DFT results

Li8As2Te (R-3m) was studied in DFT-HSE06, where its calculated least direct gap equals 2.74 eV and its calculated band gap with spin-orbit coupling equals 1.90 eV. Within Meep, on r²SCAN, IrO2 (P4_2/mnm) is found to have a contrast of the mask's dense lines of 99.9 % and a mask's difference in best focus between two pitches of 9.9 nm. CsNO3 (Pmmn) was studied in DFT-HSE06, where its calculated band gap equals 5.21 eV. MgZnO2 (Pna21) (temperature: 300, mass of: Mg, mass: 65.4) was studied in Boltzmann equation in r²SCAN, with Mg's mass set to 65.4, where its share of the lattice thermal conductivity that is tunnelling between modes at 300 K by the Boltzmann equation in r2SCAN, with one element's mass changed equals 0.92 %, its share of the heat-carrying phonons' scattering that is by four-phonon collisions at 300 K by the Boltzmann equation in r2SCAN, with one element's mass changed equals 8.2 %, its free path beyond which half of the heat is carried at 300 K by the Boltzmann equation in r2SCAN, with one element's mass changed equals 125.0 nm, its lattice thermal conductivity along a at 300 K by the Boltzmann equation in r2SCAN, with one element's mass changed equals 41.14 W/(m K), its lattice thermal conductivity along b at 300 K by the Boltzmann equation in r2SCAN, with one element's mass changed equals 40.03 W/(m K) and its lattice thermal conductivity along c at 300 K by the Boltzmann equation in r2SCAN, with one element's mass changed equals 44.88 W/(m K).